compound  symmetry  theory  result
YCuTe₂  #186  HSE06  atomic volume 28.7 Å³ per atom
Rb2TeSe2  Cmc21  r2SCAN+rVV10  ρ 4.40 g/cm3; decomposition energy (negative if stable) -57 meV atom⁻¹; cohesive energy per atom 2.91 eV atom⁻¹